Calculated properties

According to r2SCAN, a (100)-oriented Nb3P surface [I-4] has a surface energy of 2.40 J/m2. At the r2SCAN+rVV10 level, rocksalt calcium polonide shows a shear modulus of 24 GPa and a Young's modulus of 59 GPa.